First-principles data

Calculations on CrMo2W (P4/mmm) with DFT (LDA) yield a lowest zone-centre optic mode frequency (negative when imaginary) of 148.0 cm-1.
With PET-OMAD-S (machine-learned potential), we obtain for B2V (R-3m) a lowest zone-centre optic mode frequency (negative when imaginary) of 292.9 cm-1.
Calculations on Nb2S (P4/nmm) with rVV10 yield a lowest zone-centre optic mode frequency (negative when imaginary) of 69.47 cm-1.
Calculations on B2Ga2In3P7 (R3m) with PET-OMat-S (machine-learned potential) yield a lowest zone-centre optic mode frequency (negative when imaginary) of 39.16 cm-1.
Calculations on AlZnZr (I4mm) with PET-MAD-S 1.6 (machine-learned potential) yield a lowest zone-centre optic mode frequency (negative when imaginary) of 153.3 cm-1.
With PET-OMAD-S (machine-learned potential), we obtain for AsIn3P2 (C2/m) a lowest zone-centre optic mode frequency (negative when imaginary) of 37.37 cm-1, a κ_l,avg (300 K) of 11.24 W/(m K) and a κ_l,avg (300 K, no isotope scattering) of 11.26 W/(m K).
Calculations on TiSnSSe3 (P3m1) (at 1.5 GPa) with rVV10 yield a lowest zone-centre optic mode frequency (negative when imaginary) of 29.14 cm-1.
Calculations on HgIn2PbBr4 (C2/m) with DFT-PBEsol yield a lowest zone-centre optic mode frequency (negative when imaginary) of 16.68 cm-1.